compound  symmetry  system  theory  remark  result
Co$_{5}$Al$_{4}$Ge  P4/mmm, tetragonal  -  PBEsol  without LO-TO splitting  highest zone-center phonon 404 cm-1
ilmenite-type NaMnCl$_{3}$  -  -  HISS  -  largest spin moment on one atom 4.656 μB
NiRe$_{2}$O$_{8}$  P$\bar{3}$m1, trigonal  +2% biaxial strain parallel to (0001)  evGW@r2SCAN  -  calculated band gap 6.25 eV
SrPtSb-type BaPtAs  -  -  HSE06  without LO-TO splitting  highest zone-center phonon 201 cm-1
Ag$_{3}$TeF  R3, rhombohedral  -  PBEsol+D3  doubtful: it relaxed to a cell whose proportions differ from the given one's by over 8%  formation energy -0.37 eV/atom
HfPtNiCu  F$\bar{4}$3m, cubic  -  PBEsol  doubtful: the cell is unstable against strain in DFT  elastic constant C11 152.3 GPa; elastic constant C12 212.5 GPa; elastic constant C44 69.27 GPa
PtPd  P$\bar{6}$m2, hexagonal  -  LDA  -  density of states within about 0.2 eV of the Fermi level 1.953 states/eV per atom; mean Fermi velocity 2.861 10⁵ m/s
Li$_{3}$MoO$_{3}$F$_{3}$  R3, rhombohedral  -1% biaxial strain parallel to (0001)  DD-PBE0  -  calculated smallest direct gap 7.442 eV